First-principles data

We ran r2SCAN+rVV10 on the ligand transfer O* + Hhfac → O-H* + hfac*, which hands hfac to a top Co atom (originally bonded to 5 O) on CoO (100) surface, no adsorbates (1.42 nm² slab cell) (remark: a structure isn't fully relaxed) and found that its d(O–Co) of the new bond in the product is 2.20 Å and its d(H–O) of the new bond in the product is 0.98 Å.